We ran DFT (r2SCAN) on Cs$_{2}$TiSnW$_{2}$O$_{8}$(AsO$_{4}$)$_{2}$ in P1, no. 1 and found that its theoretical E$_{gap}$ is 3.39 eV.
When the (230) surface of LiAl2TaN4 in Pmn21 is calculated with DFT (r2SCAN), the surface formation energy is 1.82 J m-2.
We ran r2SCAN's bands fitted to HSE06's (with spin-orbit coupling) on PbSn$_{2}$GeTe$_{4}$ in Cm, no. 8 (temperature: 600, bands: hse06, carriers: electrons, doping: 19) and found that its band gap used in the calculation (HSE06 with spin-orbit coupling) is 0.40 eV.
We ran hybrid DFT (HSE06) on the platinum titanium oxide Pt$_{2}$TiO$_{6}$ in P$\bar{3}$1m, no. 162 and found that its theoretical min. direct gap is 3.57 eV.
When AgMgBe$_{2}$AlTe$_{5}$ in C2, no. 5 is calculated with r2SCAN+rVV10, the average volume per atom is 27.5 Å^3/atom.
We ran r2SCAN+U on K2Co2(SO4)3 in P21 and found that its average volume per atom is 12.9 Å^3/atom.
We ran r2SCAN+rVV10 with independent particles and HSE06's gap, at long wavelengths on the lutetium zinc sulfide Lu$_{2}$ZnS$_{4}$ in P3m1, no. 156 (gap: HSE06, wavelength: 589, thickness: 500) and found that its zero-frequency IPA refractive index n(0) is 2.40 and its static birefringence Δn (IPA) is 0.006.
We ran r2SCAN+rVV10 on Ga$_{3}$Se$_{2}$S in C2/m, no. 12 and found that its total magnetic moment per atom is 0.00 μ_B/atom.
When the lithium rhodium arsenide Li$_{2}$Rh$_{3}$As in R$\bar{3}$m, no. 166 is calculated with DFT (r2SCAN), the average volume per atom is 15.2 Å^3/atom.
When the rubidium tin oxide Rb$_{2}$Sn$_{2}$O$_{3}$ in R$\bar{3}$m, no. 166 (wavelength: 580, thickness: 600, diameter: 10, bias: 0.5, gap: HSE06, bands: semilocal) is calculated with a photodiode's simulation (drift-diffusion, with HSE06's gap and AMSET on r2SCAN's bands), the PD bandwidth is 19.92 GHz, the quantum efficiency under 580 nm illumination is 96 %, the η × f$_{3dB}$ is 19.13 GHz and the saturation current density J$_{sat}$ is 2652.1 A/cm².
When the magnesium scandium titanium nitride MgSc$_{3}$Ti$_{9}$N$_{14}$ in R3, no. 146 is calculated with DFT (r2SCAN), the ΔH$_{f}$ is -1.87 eV atom⁻¹.
When Al$_{2}$TiSn$_{3}$Ta$_{2}$O$_{16}$ in P2, no. 3 is calculated with DFT (r2SCAN), the total magnetic moment per atom is 0.00 μ_B/atom.
We ran hybrid DFT (HSE06) on the zinc platinum oxide ZnPt$_{3}$O$_{7}$ in R$\bar{3}$, no. 148 and found that its theoretical E$_{gap}$ is 3.17 eV.
When intermetallic V$_{3}$W$_{6}$Mo$_{2}$ in C2/m, no. 12 is calculated with linear response in r2SCAN, the total EPC strength is 0.19.
When molybdic oxide (MoO$_{3}$) in P2/c, no. 13 (wavelength: 355, thickness: 2000, diameter: 50, bias: 3, gap: HSE06, bands: semilocal) is calculated with HSE06, with r2SCAN's spin-orbit correction, the theoretical band gap energy E$_{g}$ of the photodiode material is 3.10 eV.
When the (11$\bar{2}$0) facet of titanium tin chloride TiSnCl$_{6}$ in R3, no. 146 is calculated with r2SCAN+rVV10, the surface formation energy is 0.23 J m-2.